DFT results

NEVPT2 gives Cs2Mg2O12S3 (#173) a Ni²⁺ ³T_2 absorption band energy of 0.63 eV, a position of the ³A_2(³F) → ³T_1(³F) band of Ni²⁺ of 1.08 eV and an E(³T_1(P)) of Ni²⁺ of 2.86 eV. NEVPT2 predicts that Ga12Mg11O44Y10 (#2) has a Ni²⁺ ³T_2 absorption band energy of 0.85 eV, a position of the ³A_2(³F) → ³T_1(³F) band of Ni²⁺ of 1.45 eV and an E(³T_1(P)) of Ni²⁺ of 3.11 eV. NEVPT2 predicts that α-Cl2Mg (#166) (ion: Ni2+, site: Mg) has a Ni²⁺ ³T_2 absorption band energy of 0.89 eV, a position of the ³A_2(³F) → ³T_1(³F) band of Ni²⁺ of 1.51 eV and an E(³T_1(P)) of Ni²⁺ of 3.11 eV. NEVPT2 predicts that Ba2GaO5Sc (#74) (ion: Ni2+, site: Sc) has a Ni²⁺ ³T_2 absorption band energy of 0.81 eV, a position of the ³A_2(³F) → ³T_1(³F) band of Ni²⁺ of 1.46 eV and an E(³T_1(P)) of Ni²⁺ of 3.16 eV. NEVPT2 gives NaMgVO4 (Pnma) a Ni²⁺ ³T_2 absorption band energy of 0.84 eV, a position of the ³A_2(³F) → ³T_1(³F) band of Ni²⁺ of 1.54 eV and an E(³T_1(P)) of Ni²⁺ of 3.20 eV.